{"formula": "AlMe2(OiPr) adsorbed on bare Ti(0001)", "case": "coverage 0.84 per nm², reacted: split into AlC2H5 (on Ti), H (on Ti) and C3H7O (on Ti), 1 Al-O and 1 C-H bonds opened", "xc": "r²SCAN+rVV10", "remark": "this method missed its lab check; the slab's magnetism is unchecked; the slab's magnetism is probably much exaggerated; counts from the monomer, though the vapour can be largely dimers; other products may be lower", "E_ads for reactive adsorption from the gas phase (negative if exothermic) [eV]": -5.18}
{"formula": "atomic H adsorbed on α-cristobalite SiO2(101) with 2.4 OSiMe3 and 2.4 OH per nm²", "case": "coverage 0.61 per nm², reacted: CH4 (with CH3 from the surface, unbound)", "xc": "rev-vdW-DF2//r²SCAN+rVV10", "remark": "not checked against measurements; one of several forms of this termination; other products may be lower", "E_ads for reactive adsorption from the gas phase (negative if exothermic) [eV]": -1.28}
{"formula": "SiMe2Cl2 adsorbed on bare W(110)", "case": "coverage 0.88 per nm², reacted: split into SiC2H6 (on W) and 2 × Cl (on W), 2 Si-Cl bonds opened", "xc": "r²SCAN+rVV10", "remark": "this method missed its lab check; other products may be lower", "E_ads for reactive adsorption from the gas phase (negative if exothermic) [eV]": -3.28}
{"formula": "GaMe3 adsorbed on fluorinated wurtzite ZnO(10-10), with 11.9 F per nm²", "case": "coverage 0.75 per nm², reacted: split into GaC2H6 (on F and O) and CH3 (on Zn), 1 Ga-C bond opened", "xc": "rev-vdW-DF2//r²SCAN+rVV10", "remark": "not checked against measurements; the surface is metastable, as it has a lower form; other products may be lower", "E_ads for reactive adsorption from the gas phase (negative if exothermic) [eV]": -1.45}
{"formula": "HBr on Si(100)(2×1) with a single NH2 and a single H on each dimer, the NH2 groups aligned on one side of the row", "case": "coverage 0.85 per nm², reacted: split into Br (unbound) and H (on N), 1 Br-H bond opened", "xc": "RPBE-D3//r²SCAN+rVV10", "remark": "not checked against measurements; other products may be lower", "E_ads for reactive adsorption from the gas phase (negative if exothermic) [eV]": -0.99}
{"formula": "atomic H adsorbed on Ge(111), with one H on each top Ge atom", "case": "coverage 0.80 per nm², reacted: H2 (with H from the surface, unbound)", "xc": "ωB97M-V//r²SCAN+rVV10", "remark": "not checked against measurements; other products may be lower", "E_ads for reactive adsorption from the gas phase (negative if exothermic) [eV]": -1.39}
{"formula": "SiMe2Cl2 adsorbed on hydroxylated monoclinic ZrO2(-111), with 4.5 bridging OH per nm²", "case": "coverage 0.75 per nm², reacted: split into SiC2H6Cl (on O) and Cl (on Zr), 1 Si-Cl bond opened", "xc": "rev-vdW-DF2//r²SCAN+rVV10", "remark": "not checked against measurements; other products may be lower", "E_ads for reactive adsorption from the gas phase (negative if exothermic) [eV]": -1.81}
{"formula": "HF on fluorinated bixbyite Y2O3(111) (3.1 bridging F/nm²)", "case": "coverage 0.52 per nm², reacted: split into F (on Y) and H (on O), 1 F-H bond opened", "xc": "RPBE-D3//r²SCAN+rVV10", "remark": "not checked against measurements; other products may be lower", "E_ads for reactive adsorption from the gas phase (negative if exothermic) [eV]": -2.06}
{"formula": "MeSH adsorbed on bare Co(0001)", "case": "coverage 1.19 per nm², reacted: split into CH3S (on Co) and H (on Co), 1 S-H bond opened", "xc": "vdW-DF2", "remark": "the same calculation in r2SCAN+rVV10 missed its lab check; other products may be lower", "E_ads for reactive adsorption from the gas phase (negative if exothermic) [eV]": -1.25}
{"formula": "SiH4 on the bare Ta-terminated θ-TaN(0001) surface", "case": "coverage 1.12 per nm², reacted: split into SiH3 (on Ta) and H (on Ta), 1 Si-H bond opened", "xc": "RPBE", "remark": "the same calculation in r2SCAN+rVV10 missed its lab check; the surface is metastable, as it has a lower form; other products may be lower", "E_ads for reactive adsorption from the gas phase (negative if exothermic) [eV]": -3.29}
{"formula": "HBr adsorbed on the Ru(0001)(2×2)-O surface with O in hcp hollows at 1/4 ML", "case": "coverage 0.99 per nm², reacted: split into Br (on Ru) and H (on Ru), 1 Br-H bond opened", "xc": "r²SCAN+rVV10", "remark": "not checked against measurements; other products may be lower", "E_ads for reactive adsorption from the gas phase (negative if exothermic) [eV]": -2.06}
{"formula": "H2O2 on the TiN(111) surface passivated by 1 ML of oxygen in the next nitrogen lattice sites, a third of it O-H groups and the rest bare O", "case": "coverage 1.08 per nm², reacted: split into 2 × OH (on Ti), 1 O-O bond opened", "xc": "vdW-DF2", "remark": "not checked against measurements; an idealized termination; other products may be lower", "E_ads for reactive adsorption from the gas phase (negative if exothermic) [eV]": -5.47}
{"formula": "EtCOOH adsorbed on Si0.5Ge0.5(100)-(2×1), with one H on each dimer atom", "case": "coverage 0.82 per nm², reacted: C3H7O2 (with H from the surface, on Si)", "xc": "HSE06-D3//r²SCAN+rVV10", "remark": "not checked against measurements; one random arrangement of the alloy; other products may be lower", "E_ads for reactive adsorption from the gas phase (negative if exothermic) [eV]": -1.19}
{"formula": "C2H4 on non-crystalline Si3N4 with surface densities of 4.3 NH2 and 4.3 NH per nm²", "case": "coverage 0.86 per nm², reacted: 1 of its C on 1 Si, 1 of its C on 1 N, inserted into a surface bond, and in the surface 1 Si-N bond opened", "xc": "HSE06-D3//r²SCAN+rVV10", "remark": "not checked against measurements; one small patch, and a learned potential made the glass; the surface is metastable, as it has a lower form; other products may be lower", "E_ads for reactive adsorption from the gas phase (negative if exothermic) [eV]": -0.71}
{"formula": "Si2Cl6 adsorbed on hydroxylated hexagonal La2O3(0001), with 10.0 OH per nm²", "case": "coverage 0.83 per nm², reacted: split into Si2Cl5 (on O) and Cl (on La), 1 Si-Cl bond opened", "xc": "rev-vdW-DF2//r²SCAN+rVV10", "remark": "not checked against measurements; one of several forms of this termination; the surface is metastable, as it has a lower form; other products may be lower", "E_ads for reactive adsorption from the gas phase (negative if exothermic) [eV]": -2.90}
{"formula": "adsorbed HI on bare Cu(111)", "case": "coverage 1.14 per nm², reacted: split into I (on Cu) and H (on Cu), 1 I-H bond opened", "xc": "RPBE", "remark": "the same calculation in r2SCAN+rVV10 missed its lab check; other products may be lower", "E_ads for reactive adsorption from the gas phase (negative if exothermic) [eV]": -1.38}
{"formula": "adsorbed H2S on bare amorphous Al2O3", "case": "coverage 0.90 per nm², reacted: split into SH (on Al) and H (on O), 1 S-H bond opened", "xc": "HSE06-D3//r²SCAN+rVV10", "remark": "not checked against measurements; one small patch, and a learned potential made the glass; other products may be lower", "E_ads for reactive adsorption from the gas phase (negative if exothermic) [eV]": -1.84}
{"formula": "HCOOH/a-HfO2 with 6.7 surface OH groups per nm²", "case": "coverage 0.84 per nm², reacted: split into CHO2 (on Hf) and H (on O), 1 O-H bond opened", "xc": "RPBE-D3//r²SCAN+rVV10", "remark": "not checked against measurements; one small patch, and a learned potential made the glass; other products may be lower", "E_ads for reactive adsorption from the gas phase (negative if exothermic) [eV]": -0.78}
{"formula": "HCl adsorbed on GaN(0001), with three F for every four top Ga atoms", "case": "coverage 0.95 per nm², reacted: split into Cl (on Ga) and H (on F), 1 Cl-H bond opened", "xc": "RPBE-D3//r²SCAN+rVV10", "remark": "not checked against measurements; the slab has an unscreened polarization field; other products may be lower", "E_ads for reactive adsorption from the gas phase (negative if exothermic) [eV]": -1.11}
{"formula": "adsorbed GaCl3 on bare Mo(110)", "case": "coverage 0.89 per nm², reacted: split into Ga (on Mo) and 3 × Cl (on Mo), 3 Ga-Cl bonds opened", "xc": "r²SCAN+rVV10", "remark": "this method missed its lab check; counts from the monomer, though the vapour can be largely dimers", "E_ads for reactive adsorption from the gas phase (negative if exothermic) [eV]": -5.88}
{"formula": "trisilylamine adsorbed on bare Cu2O(111)", "case": "coverage 0.81 per nm², reacted: split into Si3NH8 (on Cu and O) and H (on Cu), 1 Si-H bond opened", "xc": "ωB97M-V//r²SCAN+rVV10", "remark": "not checked against measurements; the surface is metastable, as it has a lower form; other products may be lower", "E_ads for reactive adsorption from the gas phase (negative if exothermic) [eV]": -3.29}
{"formula": "NF3 adsorbed on bare AlN(10-10)", "case": "coverage 1.08 per nm², reacted: split into N (on N) and 3 × F (on Al), 3 F-N bonds opened", "xc": "ωB97M-V//r²SCAN+rVV10", "remark": "not checked against measurements; other products may be lower", "E_ads for reactive adsorption from the gas phase (negative if exothermic) [eV]": -11.07}
{"formula": "trisilylamine adsorbed on bare Ta(110)", "case": "coverage 0.81 per nm², reacted: split into Si3NH3 (on Ta) and 6 × H (on Ta), 6 Si-H bonds opened", "xc": "rev-vdW-DF2", "remark": "the same calculation in r2SCAN+rVV10 missed its lab check", "E_ads for reactive adsorption from the gas phase (negative if exothermic) [eV]": -8.74}
{"formula": "clean Si-Co-Si trilayer-terminated CoSi2(111) with adsorbed HBr", "case": "coverage 0.91 per nm², reacted: split into Br (on Co and Si) and H (on Co), 1 Br-H bond opened", "xc": "rev-vdW-DF2", "remark": "not checked against measurements; other products may be lower", "E_ads for reactive adsorption from the gas phase (negative if exothermic) [eV]": -1.68}